DFT results

Compound & Symmetry & Case & Method & Remark & IP [eV] & measured \\
\hline
vacancy-ordered double perovskite Cs2TeBr6 & Fm-3m & (111) surface, ending in CsBr3 over Te, from the bulk band edges & r2SCAN+rVV10 & - & 6.05 & - \\
scandium zirconium oxide Sc2Zr2O7 & C2/m, no. 12 & (111) facet, O termination above O and Sc, from the bulk band edges & r²SCAN & - & 6.73 & - \\
MgP4 (magnesium tetraphosphide) & P2_1/c, no. 14 & (001) facet, a half layer of P termination above Mg, from the bulk band edges & HSE06 & - & 4.98 & - \\
alpha-strontium carbodiimide(100) slab & - & N termination above C, from the bulk band edges & HSE06 & - & 5.52 & - \\
barium iridium tantalum oxide Ba4Ir3TaO12 & R-3m, no. 166 & (10-14) facet, a half layer of Ba2O2 termination above Ir, from the bulk band edges & r²SCAN & - & 3.55 & - \\
titanium platinum bismuth antimonide Ti3Pt4Bi2Sb2 & I-42m, no. 121 & (001) facet, a half layer of Pt termination above TiBi2, from the bulk band edges & r²SCAN & - & 4.66 & - \\
YAgZrS4 & Imma & (110) surface, ending in half a plane of Ag over S, from the bulk band edges & HSE06 & - & 5.87 & - \\
Mn2TiO6 & P-31m & (10-10) surface, ending in half a plane of MnO2 over half a plane of MnO2 and TiO2, from the bulk band edges & HSE06 & - & 8.21 & - \\
CdAsP(001) slab & I2_12_12_1, no. 24 & 2 As termination above P, from the bulk band edges & HSE06 & - & 5.46 & - \\
lanthanum magnesium oxide La2MgO4 & Cmce, no. 64 & (001) facet, a half layer of O termination above O, from the bulk band edges & HSE06 & - & 6.69 & - \\
NdOCl & P4/nmm & (001) surface, ending in Cl over Nd, from the bulk band edges & r²SCAN & 4f levels left out & 7.53 & - \\
Mg2ZrO4 & C2/m & (11-1) surface, ending in O over O and Mg, from the bulk band edges & r²SCAN & - & 6.30 & - \\
Si (elemental silicon) & - & (110) facet, Si termination above Si, from the bulk band edges & HSE06 & - & 5.48 & ionisation energy 5.3 eV (single crystal, (110) face, clean reconstructed surface) \\
Mg3In2Se6 & R3 & (11-20) surface, ending in Se (out of Mg2Se2) over Mg (out of MgSe) and In2Se3, from the bulk band edges & r2SCAN+rVV10 & - & 5.97 & - \\
Ba2SnS3F2(001) slab & Pnma, no. 62 & 2 S termination above a half layer of Ba and S, from the bulk band edges & r²SCAN & - & 5.07 & - \\
Ag2Al2SeS3(110) slab & C2, no. 5 & S termination above Al, from the bulk band edges & r²SCAN & - & 6.34 & - \\